In7GaTe4Se4 (Pm, monoclinic), +2% uniaxial strain along [100] | rev-vdW-DF2 | mean atomic volume 32.6 Å3/atom
Na4PbO3 (Cc, monoclinic) | DFT (r2SCAN) | hole eff. mass (directional harmonic avg.) 3.511 m_e
Ni5MoO8 (C2/m, monoclinic) | DFT (r2SCAN) | magnetic moment per atom 0.14 Bohr magnetons per atom
YZnIn (Imma, orthorhombic) | PET-OMat-S (machine-learned potential) (remark: without LO-TO splitting) | top zone-centre optical mode 210 cm^-1